Simulation summary

At the r²SCAN level, Cd2GaBiO6 [R3] shows a lowest ω_opt(Γ) (< 0 if imaginary) of 94.89 1/cm.